Calculated properties

amorphous oxide with a metal composition of In:Ga:Zn = 2:1:1, O atom (neighbours Ga at 1.81 Å (which has 4 O), Zn at 1.93 Å (4 O), Zn at 1.98 Å (4 O)), pristine structure from quench run 3, 1 eV line broadening, absolute energy scale set by the measured peak of ZnO | LAK with a full core hole on r2SCAN geometries (remark: such values missed their lab check; a learned potential made the glass) | onset energy of the oxygen K-edge NEXAFS spectrum at the 0.25 Mb level 532.12 eV | center of mass of the O K-edge XAS spectrum between 528 and 548 eV 538.40 eV | location of the 1st of 3 maxima in the O K-edge absorption cross-section 535.6 eV | photon energy of O K-edge absorption peak 2 of 3 540.6 eV | energy of the 3rd of 3 absorption maxima at the oxygen K edge 547.1 eV